C in Fd-3m, vanadium substitutional, charge -1, spin 1, about Td symmetry, nucleus: C with 4 C at 1.52 to 1.54 Å, 5.06 Å from the atom with the most spin, mean of 12 alike; DFT-HSE06; carbon-13 contact hyperfine coupling: 0.61 MHz; b(¹³C) (where A∥ = a + 2b): 0.11 MHz; atomic spin population (Voronoi partitioning): 0.000 electrons